Simulation summary

PBEsol run on Cd1 Pb4 S1 Se1 Te3 in Cm, No. 8 finished: formation energy = -0.39 eV per atom
HSE06 run on MnP-type palladium monosilicide, In at the Si position, 1 in every 16 substituted finished: density of states within about 0.4 eV of the Fermi level = 0.219 states/eV per atom